With ωB97M-V//ωB97X-D3(BJ), we obtain for the gas-phase reaction NbF₄(NCO)⁻ → NbF₃(NCO)⁻ + F (remark: not checked against measurements; a ground state's spin is unsure; spin-contaminated) a dissociation energy at 0 K of 5.76 eV.
Calculations on a Ga atom (neighbours O at 1.80, 1.82 and 1.84 Å; H at 1.70 Å; nearest metal Ga at 3.11 Å; 1.7 Å from the defect) at an O vacancy holding one H (charge +1; as H on metal; the missing O was bonded to 2 Ga and 2 Zn; nearest metals Ga at 1.8 Å, Ga at 1.9 Å, Zn at 2.6 Å, Zn at 3.3 Å and Zn at 3.6 Å) in amorphous InGaZnO₄ with a low mass density of 5.24 g cm⁻³ with HSE06 on r²SCAN geometries (remark: such values missed their lab check; a learned potential made the glass) yield a ⁷¹Ga quadrupole coupling constant (C_Q) of -20.4 MHz and an asymmetry parameter η of the electric field gradient tensor of 0.75.
With r²SCAN ΔSCF on r²SCAN+rVV10 geometries, we obtain for a surface Al atom (bonded to 3 N, and to N of the adsorbate; level with the adsorbate-free surface's top heavy atom; one of 2 alike) beside intact adsorbed SiMe2(NMe2)2 on pristine AlN (101̄0) facet (surface coverage 1.08 nm⁻²) (remark: its lab check passed, but had no case like this; at best metastable, as a reacted form is lower) an Al 2p3/2 chemical shift referenced to the substrate's own Al 2p3/2 line of 0.46 eV, an Al 2p3/2 core-level shift excluding final-state screening, relative to the same line of the substrate of 0.38 eV and an Al 2p3/2 final-state shift vs. the substrate line of 0.08 eV.
Calculations on a vacancy of O at the 180° domain wall on (100) in polar orthorhombic (Pca21) HfO2 (with the tetragonal pattern reversed and the polar layers in register, charge +2, defect at (0.25, 0.25, 0.25) of the non-polar parent's cell, 4-fold O site, one defect per 51 Å² of wall) with PBEsol on r²SCAN+rVV10 geometries (remark: not checked against measurements; the wall slides freely from some places; uncorrected for its images' field, which can attract the wall) yield a binding energy of the defect to the domain wall, positive for attraction of 0.340 eV.
With r²SCAN+rVV10//rev-vdW-DF2, we obtain for the elementary step CCCC* → CCC* + C* on NbSi₂(101̄2) with Si termination (remark: not checked against measurements; the surface itself rearranges) a ΔE of reaction with adsorbates at infinite separation of 0.53 eV.
With HSE06 on r²SCAN+rVV10 geometries, we obtain for rs-AlN with 4.17 cation% Dy (stress-free, Al₄₆Dy₂N₄₈ SQS supercell, one configuration) (remark: not checked against measurements; 4f levels left out) a valence-band-edge shift from the wurtzite phase, referenced to the anions of 0.90 eV and a conduction band edge position relative to the wurtzite conduction band edge, aligned at the anions of 0.73 eV.
Calculations on a lattice As atom given an initial recoil energy in gallium monoarsenide (GaAs) (F4̄3m) (single 10.9 eV recoil event, 4 Ga nearest neighbours, 144-atom supercell at 0 K, initial velocity ~3° from [1̄1̄1̄] and 3° from the vector to one of those neighbours, aimed to miss the Ga atom 2.5 Å ahead by 0.1 Å) with RPBE on r²SCAN geometries (remark: not checked against measurements) yield a highest potential energy of any trajectory frame, referenced to the ideal crystal of 7.67 eV.
Calculations on the gas-phase dissociative ionization e⁻ + MoF5(SH) → MoF5 + SH⁺ + 2 e⁻ with r²SCAN-D4//ωB97X-D3(BJ) (remark: not checked against measurements) yield a thermochemical threshold at 0 K of 12.04 eV.